First-principles data

Calculations on RbTmO2 [R-3m] with HSEsol yield a largest local spin magnetic moment μ_spin of 1.943 μ_B. With LDA+U, we obtain for V3SnO8 [P2] a largest local spin magnetic moment μ_spin of 1.065 μ_B. With HSE06, we obtain for Cs₃OsS₄ [I4/mmm, tetragonal] a largest local spin magnetic moment μ_spin of 0.805 μ_B. With LDA, we obtain for TiV3Te8 [R-3m] (spins parallel) a largest local spin magnetic moment μ_spin of 0.297 μ_B, a density of states within about 0.4 eV of the Fermi energy of 0.797 states/eV per atom and a DOS spin polarization near EF of 33.49 %. Calculations on NdPd₂Sn₂ [I4/mmm, tetragonal] (uniaxial ε_[100] = -3%, ε⊥ = 0) with HLE17 yield a largest local spin magnetic moment μ_spin of 3.476 μ_B. With LDA+U+SOC, we obtain for SrEuAu₄Sn₄ [P4mm, tetragonal] a largest local spin magnetic moment μ_spin of 6.718 μ_B and a magnitude of the largest atomic orbital magnetic moment of 0.022 μ_B. Calculations on Li₃NpSe₄ [Fmmm, orthorhombic] with HISS yield a largest local spin magnetic moment μ_spin of 2.690 μ_B. Calculations on CuSiF6 [P-1] (on the lattice of CuGeF6) with PBEsol yield a largest local spin magnetic moment μ_spin of 0.754 μ_B.